First-principles data

When the reaction Al* + 3 F* + 2 Hdmae(g) → AlF(dmae)2(g) + 2 HF(g) (dmae = 2-dimethylaminoethoxide) at the added Al atom (originally bonded to 5 F) on α-AlF3(01-12) with one extra AlF3 formula unit (1.92 nm² surface cell) is calculated with RPBE//r²SCAN+rVV10 (remark: r2SCAN+rVV10 missed its lab check on which materials etch), the overall reaction energy per removed atom is 1.66 eV.
We ran RPBE//r²SCAN+rVV10 on the etch reaction CuCl2(s) + HNMe2(g) → CuCl(NMe2)(g) + HCl(g) of bulk CuCl2 (C2/m) (remark: only r2SCAN+rVV10 has a lab check's verdict) and found that its overall reaction energy per removed atom is 0.60 eV.
When the reaction Zr* + 4 F* + 4 HBr(g) → ZrBr4(g) + 4 HF(g) at the added Zr atom (originally bonded to 6 F) on β-ZrF4(100) with one extra ZrF4 unit (1.54 nm² surface cell) is calculated with rev-vdW-DF2//r²SCAN+rVV10 (remark: r2SCAN+rVV10 missed its lab check on which materials etch), the overall reaction energy per removed atom is 2.19 eV.
We ran HSE06-D3(BJ)//r²SCAN+rVV10 on the reaction Y* + 3 Hacnac(g) → Y vacancy holding 3 H + Y(acnac)3(g) (acnac = 4-iminopent-2-en-2-olate) at a top Y atom (originally bonded to 5 O) on clean bixbyite Y2O3(111) (1.94 nm² surface cell) (remark: r2SCAN+rVV10 missed its lab check on which materials etch) and found that its overall reaction energy per removed atom is -0.51 eV.
When the reaction La* + 3 Cl* + HBr(g) → La vacancy + LaCl2Br(g) + HCl(g) at a top La atom (originally bonded to 8 Cl) on LaCl3(10-10) (1.96 nm² cell) is calculated with HSE06-D3(BJ)//r²SCAN+rVV10 (remark: r2SCAN+rVV10 missed its lab check on which materials etch), the overall reaction energy per removed atom is 5.03 eV.
When the reaction Zr* + 4 F* + 4 NH3(g) → Zr vacancy + Zr(NH2)4(g) + 4 HF(g) at a top Zr atom (originally bonded to 6 F; already out on the surface, 6.4 Å from its lattice site) on F-terminated m-ZrO2(-111) (18.0 F nm⁻²) (restructured surface, 1.33 nm² supercell) is calculated with r²SCAN+rVV10 (remark: this method missed its lab check on which materials etch; the surface has many rebuilt forms, and lower ones may exist; the surface is metastable, as it has a lower form), the overall reaction energy per removed atom is 7.82 eV.
When the reaction Cu* + Cl* + 2 CO(g) → Cu vacancy + CuCl(CO)2(g) at a top Cu atom (originally bonded to 3 Cl) on (110) facet of CuCl (1.60 nm² surface cell) is calculated with RPBE//r²SCAN+rVV10 (remark: not checked against measurements; the whole slab distorted, so it may not be the real surface), the overall reaction energy per removed atom is -0.58 eV.
We ran RPBE//r²SCAN+rVV10 on the reaction Sn* + 4 F* + CF3COOH(g) → Sn vacancy + SnF3(CF3COO)(g) + HF(g) at a top Sn atom (originally bonded to 5 O and 1 F) on fluorinated (110) face of rutile-phase SnO2 carrying 9.3 fluorine atoms per square nanometer (1.29 nm² surface cell) (remark: r2SCAN+rVV10 missed its lab check on which materials etch; sensitive to the slab's thickness) and found that its overall reaction energy per removed atom is 2.78 eV.
When the reaction Zr* + 4 F* + SiI4(g) → ZrF3I(g) + SiFI3(g) at the added Zr atom (originally bonded to 6 F) on β-ZrF4(100) with one added ZrF4 unit (1.54 nm² cell) is calculated with HSE06-D3(BJ)//r²SCAN+rVV10 (remark: r2SCAN+rVV10 missed its lab check on which materials etch), the overall reaction energy per removed atom is 1.49 eV.
When the etch reaction ScF3(s) + 2 PEt3(g) → ScF3(PEt3)2(g) of bulk crystalline ScF3 (Pm-3m) is calculated with r²SCAN+rVV10, the overall reaction energy per removed atom is 1.36 eV.
We ran rev-vdW-DF2//r²SCAN+rVV10 on the etch reaction SnF4(s) + 4 HCOOH(g) → Sn(HCOO)4(g) + 4 HF(g) of bulk crystalline SnF4 (I4/mmm) (remark: only r2SCAN+rVV10 has a lab check's verdict) and found that its overall reaction energy per removed atom is 1.09 eV.
We ran HSE06-D3(BJ)//r²SCAN+rVV10 on the reaction Mn* + 2 Cl* + HCOOH(g) → Mn vacancy + MnCl(HCOO)(g) + HCl(g) at a top Mn atom (originally bonded to 5 Cl) on (10-14) facet of MnCl2 (1.58 nm² surface cell) (remark: r2SCAN+rVV10 missed its lab check on which materials etch) and found that its overall reaction energy per removed atom is 3.25 eV.
When the reaction Fe* + 2 Cl* + TMEDA(g) → Fe vacancy + FeCl2(TMEDA)(g) (TMEDA = tetramethylethylenediamine) at a top Fe atom (originally bonded to 5 Cl) on FeCl2(10-14) (1.50 nm² cell) is calculated with r²SCAN+rVV10 (remark: not checked against measurements; includes a rearrangement of the surface; the vacancy's form may be peculiar to r2SCAN+rVV10), the overall reaction energy per removed atom is 0.13 eV.
We ran RPBE//r²SCAN+rVV10 on the reaction Ga* + 3 F* + 2 Zn(C2H5)2(g) → GaF(C2H5)2(g) + 2 ZnF(C2H5)(g) at the added Ga atom (originally bonded to 6 F) on GaF3(01-12) with an extra GaF3 formula unit (2.01 nm² surface cell) (remark: r2SCAN+rVV10 missed its lab check on which materials etch) and found that its overall reaction energy per removed atom is 0.07 eV.